Computed values

1. Ti4C3N in Pm-3m: GGA-PBEsol heat of formation -1.21 eV atom⁻¹
2. Cr1 I6 K2 O18 in P-1, #2: PBE+U unit-cell parameter a 7.608 angstrom, b 7.663 angstrom, unit-cell parameter c 7.721 angstrom
3. Au1 In4 in I4/mmm, #139: GGA-PBE bulk modulus B0 40 GPa
4. La2 O6 Sc1 Ti1 in P4/mmm, #123: GGA-PBEsol heat of formation -3.34 eV atom⁻¹